Computed values

With r2SCAN, we obtain for TlYSi2O6 [C2/c] an average volume per atom of 13.6 A^3/atom.

With r2SCAN, we obtain for the iridium zinc boride Ir11Zn6B6 [#47] an interband contribution to ε2 at 3 eV of 13 and an interband contribution to ε2 at 5 eV of 9.6.

Calculations on K2MoI4O14 [#15] with r2SCAN yield a me* (DOS) of 3.7 m_e, an effective DOS Nc (T = 300 K) of 1.8e+20 per cm³, an energy offset of the second conduction band from the first of 0.05 eV, an effective mass of holes of 5.0 m_e, a DOS effective mass m*_DOS (holes) of 6.0 m_e and an effective DOS Nv (T = 300 K) of 3.7e+20 per cm³.

With r2SCAN, we obtain for Ni5ZnTe [P4/mmm] a Fermi-level DOS including spin-orbit effects of 0.38 per eV per atom.